Calculated properties

According to HSE06 on r²SCAN geometries, an In atom (bonded to 6 O at 2.09 to 2.26 Å) in amorphous oxide with a metal composition of In:Ga:Zn = 4:1:1 (defect-free, melt-quenched sample 6) (remark: such values missed their lab check, which had only other elements; a learned potential made the glass; the sign means little, as η is near 1) has a C_Q(¹¹⁵In) of -150 MHz.
At the LAK on r²SCAN geometries level, an In atom (bonded to 5 O; 3.33 Å from the defect) at interstitial H (charge +1; as a hydroxyl; nearest metals In at 2.5 Å, In at 2.6 Å, In at 2.7 Å, In at 2.8 Å and Zn at 2.9 Å) in amorphous In-Zn-O with In:Zn = 5:1 (remark: such values missed their lab check, which had only other elements; a learned potential made the glass) shows a C_Q(¹¹⁵In) of 117 MHz.
At the LAK on r²SCAN geometries level, an In atom (bonded to 5 O; 3.33 Å from the defect) at interstitial H (charge -1; as H on metal; nearest metals Ga at 1.7 Å, Ga at 1.9 Å, Ga at 2.8 Å, Ga at 2.9 Å and In at 3.3 Å) in amorphous oxide with a metal composition of In:Ga:Zn = 3:2:1 (remark: such values missed their lab check, which had only other elements; a learned potential made the glass; usually not the lowest form at this charge) shows a C_Q(¹¹⁵In) of 224 MHz.
According to r2SCAN meta-GGA, an In atom (bonded to 6 O at 2.04 to 2.53 Å) in amorphous oxide with a metal composition of In:Ga:Zn = 3:1:1 (defect-free, melt-quenched sample 7) (remark: such values missed their lab check, which had only other elements; a learned potential made the glass) has a C_Q(¹¹⁵In) of -345 MHz and a η_Q of 0.79.